First-principles data

## tetragonal Ni₄Ta₃ in I4/mmm, biaxially strained by -1.6% in the (110) plane
SevenNet-l3i5 (machine-learned potential) results
strain energy: 7.161 meV/atom
avg. in-plane stress (+ = tension): -5.313 GPa

## CuSnGeO5 in C2/c
DFT (LDA) results
total magnetic moment per atom: 0.12 μB/atom